Computed values

Compound; Symmetry; Case; Method; Remark; Result
orthorhombic Ga2TaSbO8; Cmmm; Sn_Ga defect, 1 in 8; DFT (r2SCAN); doubtful: the moment doesn't fit the electron count, so bands are partly filled on this k-mesh; "total spin magnetic moment of the cell 0.556 μ_B; largest atomic spin magnetic moment 0.057 μ_B"
monoclinic scandium dioxide (ScO2); C2/m; As_O defect (next to 4 Sc), 1 in 16; DFT (r2SCAN); -; "total spin magnetic moment of the cell 1 μ_B; largest atomic spin magnetic moment 0.173 μ_B"
CuFeBr2I2; C2; neutral He interstitial, 30-atom cell; DFT (r2SCAN); not the ground state; "total spin magnetic moment of the cell 25 μ_B; largest atomic spin magnetic moment 3.695 μ_B"
Ni3V2O8; Cmce; Pd substituting for Ni (site 1 of 2), 1 in 6; rMS-RPBEl; doubtful: the run may have ended in a false, metastable or unconverged electronic or spin state; total spin magnetic moment of the cell 10 μ_B